DFT results

Crystal & System & Functional & Remark & Result \\
\hline
W (110), bare & reaction Hf(NMe2)4 → Hf(NMe2)3* + NMe2* (Hf(NMe2)4 = tetrakis(dimethylamido)hafnium) at a full inhibitor layer of (dimethylamino)trimethylsilane (bound by SiMe3(NMe2) → SiC5H14N* + ½ H2; 2.0 per nm²), surface cell area 1.48 nm² & optB88-vdW//r2SCAN+rVV10 & not checked against measurements; other bonds change too; the inhibitors move aside, over an unknown barrier & ΔE$_r$ for forming the adsorbed products from the non-interacting reactants 0.93 eV \\
formation of Mo((CH$_3$)$_3$CN)* and (CH$_3$)$_3$CN* from Mo((CH$_3$)$_3$CN)2* on the Mo(110) slab & - & optB88-vdW//rev-vdW-DF2 & this method puts whole depositions too far uphill; a ligand is bound by another atom than usual; a bond is so stretched that an adsorbate may be little more than its pieces & reaction energy for separately adsorbed reactants and products -0.40 eV \\
amorphous HfO$_2$ with 6.7 OH per 100 Å² of surface & reaction O-H* + Ru(EtCp)2 → O-Ru(EtCp)* + EtCpH (Ru(EtCp)2 = bis(ethylcyclopentadienyl)ruthenium) at a full inhibitor layer of trimethoxy(propyl)silane (bound by Si(nPr)(OMe)3 + H* → SiC5H13O2* + CH4O; 2.5 per nm²), less one molecule per cell,, surface cell area 1.19 nm² & HSE06-D3(BJ)//r2SCAN+rVV10 & not checked against measurements; a surface atom is drawn up, over an unknown barrier; one patch of a glass that a learned potential made; the separated products may be too high & reaction energy including product desorption, relative to the separated reactants 3.20 eV \\
conversion of adsorbed CH$_3$N(CH$_2$)CH$_2$C(CH$_2$)O and adsorbed oxygen into adsorbed CH$_2$N(CH$_2$)CH$_2$C(CH$_2$)O and adsorbed OH on Cu(111) & - & rev-vdW-DF2 & not checked against measurements & reaction energy for separately adsorbed reactants and products 0.10 eV \\
hydroxylated m-ZrO$_2$(-111) with 4.5 × 10¹⁴ bridging OH/cm² & reaction O-H* + MoO2Cl2 → O-MoO2Cl* + HCl at a full inhibitor layer of (dimethylamino)trimethylsilane (bound by SiMe3(NMe2) + H* → SiC3H9* + C2H7N; 3.0 per nm²), less one molecule per cell,, surface cell area 1.33 nm² & rev-vdW-DF2//r2SCAN+rVV10 & not checked against measurements & reaction energy including product desorption, relative to the separated reactants -1.13 eV \\
reaction SiF* + H* → HF* + Si* on Ru/Si-terminated CsCl-type RuSi(110) & - & RPBE//rev-vdW-DF2 & not checked against measurements & reaction energy for separately adsorbed reactants and products 1.64 eV \\
otherwise clean Si(001)-2x1 strained in plane by −1.5% & reaction SiH2Cl* → SiH2* + Cl* (decomposition of an adsorbed fragment; the group's Cl moves to a surface Si atom that is three or more bonds from its site, and its Si atom bonds to a surface Si atom that is two bonds from its site) at the two atoms of one dimer (Si-SiH2Cl and Si-Cl), 2.29 nm² supercell & r2SCAN+rVV10 & not checked against measurements & reaction energy to the product at the most stable site found -0.88 eV \\
elementary step CH$_2$C(O)CHC(CH$_2$)O* + * → CH$_2$C(O)CHC(CH)O* + H* on Ru(0001) & - & optB88-vdW//rev-vdW-DF2 & not checked against measurements & reaction energy for separately adsorbed reactants and products 0.56 eV \\